| Crystal | Symmetry | Case | Functional | Remark | Result |
|---|---|---|---|---|---|
| Br4Cl2IrK2 (001) surface | No. 12 | 17.5 Å thick | DFT (r2SCAN) | - | DOS within ~0.2 eV of E_F 0.437 states/eV per atom; spin polarisation of the electronic states near the Fermi level -89.14 %; maximum site-projected spin moment 0.598 μ_B |
| Ca4Mg5Sc (110) surface | No. 123 | 10.7 Å thick | DFT (PBEsol) | - | DOS within ~0.2 eV of E_F 0.995 states/eV per atom |
| AuCa2Ge2 | No. 12 | - | vdW-DF3-opt1 | - | DOS within ~0.2 eV of E_F 0.314 states/eV per atom |
| In5SrY4 (110) surface | No. 123 | 10.6 Å thick | DFT (r2SCAN) | - | DOS within ~0.2 eV of E_F 0.626 states/eV per atom |
| CoMo2NiSi2 | No. 160 | - | DFT (LDA) | - | DOS within ~0.2 eV of E_F 1.009 states/eV per atom |
| Ga3RhSn2Y3 (10-10) surface | No. 189 | 12.4 Å thick | DFT (LDA) | - | DOS within ~0.2 eV of E_F 0.489 states/eV per atom |
| WIr2In | P4/mmm | (110) surface, 16.1 Å film | OFR2 | - | DOS within ~0.2 eV of E_F 0.511 states/eV per atom |
| Ca2Ag | P-62m | (10-10) surface, 21.2 Å film | DFT (r2SCAN) | doubtful | DOS within ~0.2 eV of E_F 0.758 states/eV per atom |
| Al2BaSi2 (101) surface | No. 139 | 16.0 Å thick | DFT (r2SCAN) | - | DOS within ~0.2 eV of E_F 0.249 states/eV per atom |
| PtRu (110) surface | No. 129 | 5.7 Å thick | hybrid DFT (HSE06) | doubtful | DOS within ~0.2 eV of E_F 0.707 states/eV per atom |
| AuNiSbSn (11-20) surface | No. 156 | 10.3 Å thick | DFT (PBEsol) | - | DOS within ~0.2 eV of E_F 0.535 states/eV per atom |
| CuGe4La2Pt (010) surface | No. 38 | 6.5 Å thick | hybrid DFT (HSE06) | - | DOS within ~0.2 eV of E_F 0.463 states/eV per atom |